First-principles data

Within HSE, the (100) tetragonal BeCd2SeTe2 surface in I-4m2, tetragonal (film thickness 8.5 Å) is found to have a calculated band gap of 2.2 eV. the (101) tetragonal MoCuAl4 surface in P4/mmm, tetragonal (film thickness 6.7 Å) was studied in r²SCAN, where its calculated band gap equals 0.0 eV. Within HSE, the (10-11) rhombohedral Li2CaAg2P2 surface in R-3m, rhombohedral (film thickness 10.9 Å) is found to have a calculated band gap of 0.9 eV. Within HSE, the (100) surface of La3Ni2Ge2 in Immm (8.5 Å film) is found to have a calculated band gap of 0.0 eV. The (010) surface of BeZnTe2 in Pna21 (8.2 Å film) was studied in rSCAN, where its calculated band gap equals 2.6 eV. W2Ni3IrCo2 in Pm was studied in v2-sregTM, where its calculated band gap equals 0.0 eV. hexagonal Hf3Pd3BiSb2 in P-62m, hexagonal was studied in N12, where its calculated band gap equals 0.0 eV. Within LDA+SOC, FeB in Cmcm is found to have a calculated band gap of 0.0 eV. As measured, FeB (Pnma) has a band gap of 0 eV (a metal, no gap). Within MS-B86bl, orthorhombic Cd4LaLi in Pmma, orthorhombic is found to have a calculated band gap of 0.0 eV. Within TM, a film, in (10-11) orientation, of Ba4Au3 (roughly 9 angstroms thick) is found to have a calculated band gap of 0.0 eV. the (001) monoclinic ScSe2 surface in C2/m, monoclinic (film thickness 20.9 Å) was studied in HSE, where its calculated band gap equals 1.3 eV. the (100) tetragonal LaZnSi surface in I-4m2, tetragonal (film thickness 6.3 Å) was studied in HISS+SOC, where its calculated band gap equals 0.0 eV.